Calculated properties

- RuAl intermetallic (No. 221), boron interstitial, energetically preferred site, B with 2 Al and 4 Ru neighbors, B₂H₆ as the B source, H₂ released: r2SCAN+rVV10 on rescaled r2SCAN geometries (remark: not checked against measurements) solution energy without ZPE correction 0.93 eV, solution energy including r2SCAN zero-point energy 0.61 eV
- phosphosilicate glass with one P to eight Si (modelled as Si32P4O74), one N2 molecule, at one cell's lowest site, centred 2.99 Å from the nearest atom of the undisturbed glass, closest contact N to O 2.92 Å: r2SCAN+rVV10 (remark: not checked against measurements; the glass is a bond-switching model) incorporation energy E_inc (free-gas reference, negative means bound) -0.21 eV, zero-point energy correction to the solution energy 0.02 eV
- amorphous carbon-doped silicon oxide (SiCOH) with a methyl/Si molar ratio of one third (represented by Si₃₀C₁₀O₅₅H₃₀), one NO molecule, lowest-energy site in one cell, centered 2.65 Å from the nearest atom of the pristine glass, shortest contact O–H 2.68 Å: PBE0-D3(BJ) on r2SCAN+rVV10 geometries (remark: not checked against measurements; the glass is a bond-switching model; the search can miss sites where the gas takes an electron or reacts) incorporation energy E_inc (free-gas reference, negative means bound) -0.24 eV
- molybdenum nitride (MoN) (No. 62), substitutional titanium on the molybdenum site, chemical potentials bounded by the elemental phases or spontaneous vacancy formation, competing compounds not considered: PBEsol on r2SCAN geometries (remark: not checked against measurements; the perfect host can distort, which makes this less sure) dissolution energy of Ti from bulk Ti (Mo-rich) -2.41 eV, dissolution energy of Ti from bulk Ti (N-rich) -3.48 eV